Calculated properties

We ran HSE06 on Si_As in Sr5As3 (space group P63/mcm) (1 in 12) and found that its density of states within about 0.4 eV of the Fermi energy is 0.200 states/eV per atom.
We ran r2SCAN on the (110) surface of LaYAgAl (space group F-43m) (10.4 Å film) and found that its mean nearest-neighbour distance is 3.083 Å, its distance between the top and bottom atomic planes of the slab is 8.287 Å and its minimum nearest-neighbour distance is 3.042 Å.
When Pd_Cu (next to 8 Al, 5 Cu and 1 Ir) in IrCo4Cu3Al8 (space group Pmm2) (1 in 6) is calculated with r2SCAN, the density of states within about 0.4 eV of the Fermi energy is 0.296 states/eV per atom, the spin polarization near the Fermi level is 9.85 %, the net μ_spin per cell is 5.03 μB and the largest single-site spin moment (m_max) is 1.014 μB.
We ran PBEsol on the (11-20) surface of InGa2AlO6 (space group R-3) (7.8 Å film) and found that its VBM depth below vacuum is 7.29 eV.
We ran MS0 on Mo3AsP2 (space group R32) and found that its volume per atom is 14.8 Å3/atom.
We ran PBEsol on the (11-20) surface of Sr2BiI (space group R-3m) (7.3 Å film) and found that its VBM depth below vacuum is 3.48 eV.
We ran r2SCAN on neutral Cm_Cd in Cm3CdO4 (space group R-3m) (32-atom cell) and found that its net μ_spin per cell is 7.041 μB and its largest single-site spin moment (m_max) is 6.564 μB.
When KSnH (space group Ama2) is calculated with HSE06, the calculated electronic band gap is 0.96 eV.
When ordered Hf0.75Zr0.25IrSb (space group P-42m) is calculated with vdW-DF3-opt2, the volume per atom is 21.5 Å3/atom.
When UPdSn (space group P63/mmc) is calculated with PBEsol, the magnetic moment per atom is 0.91 μB per atom.
When Bi_Ge in PdGeS3 (space group C2/m) (1 in 6) is calculated with DD-r2SCANH (remark: doubtful), the calculated largest spacing between adjacent energy levels near the Fermi level is 1.087 eV.
We ran PBEsol on YRh2Sn (space group P63/mmc) and found that its volume per atom is 18.9 Å3/atom.
We ran HSE06 on Al5S6 (space group C2/m) (remark: doubtful: it includes the strain energy of another functional's geometry) and found that its heat of formation is -0.82 eV atom⁻¹.
We ran PBEsol on Cu substituting for In in α′-Ag3In (space group Pm-3m) (1 in 8) and found that its density of states within about 0.4 eV of the Fermi energy is 0.296 states/eV per atom.
When CsLiCuAgBr4 (space group C2) is calculated with r2SCAN, the calculated electronic band gap is 2.53 eV.
We ran r2SCAN on an ordered Cs0.5Li0.5I(100) slab (space group Immm) (11.7 Å film) and found that its surface energy per unit area is 0.17 J/m2.
We ran HSE06 on a neutral Sn vacancy (site 5 of 5) in Sn5Ge9Si2 (space group Cm) (48-atom cell, from the pure elements) (remark: doubtful: it includes the strain energy of another functional's geometry) and found that its defect formation energy is 2.71 eV.
When P_Si (site 3 of 5) in ordered Ge0.375Si0.625 (space group P2/m) (1 in 20) is calculated with HSE06, the substitution energy is 0.49 eV.
We ran r2SCAN on a neutral Pt-on-Mn antisite in MnPt4Pd3 (space group I4/mmm) (32-atom cell) and found that its density of states within about 0.4 eV of the Fermi energy is 1.101 states/eV per atom, its spin polarization near the Fermi level is -5.62 % and its largest single-site spin moment (m_max) is 4.206 μB.
When Li_Ga in Nb4GaC2P (space group P-6m2) (1 in 4) is calculated with HISS, the density of states within about 0.4 eV of the Fermi energy is 0.271 states/eV per atom.
When a neutral Ti-on-Zr antisite in a sheet of ZrTiI4 (36-atom cell) is calculated with r2SCAN+D3(BJ)-ATM, the VBM depth below vacuum is 4.32 eV.
When Te_Se in a sheet of MgPSe3 (1 in 24) is calculated with SCAN+rVV10, the electron affinity χ is 3.75 eV.
We ran r2SCAN on a neutral Xe interstitial in CaFeSbO5 (space group C2/c) (32-atom cell) and found that its maximum host-atom displacement is 1.339 Å.
We ran PET-OMat-S (machine-learned potential) on AgCuAlInTe4 (space group I-4) and found that its B0 is 43 GPa.